[r2SCAN+rVV10] bare Rh(111), reaction NMe2* → NMe* + CH3* (ligand's decomposition on a metal; following HNMe2 → NMe2* + H), 0.99 nm² cell (remark: r2SCAN+rVV10's magnetism here may be an artefact): Bader charge of the reacting N atom at the transition state = -0.85 e, Bader charge of the reacting C atom at the transition state = -0.07 e
[r2SCAN+rVV10] bare Co(0001) facet, reaction NMe2* → NMe* + CH3* (ligand's decomposition on a metal; following HNMe2 → NMe2* + H), 0.84 nm² cell: Bader charge of the reacting N atom at the transition state = -1.05 e, Bader charge of the reacting C atom at the transition state = -0.09 e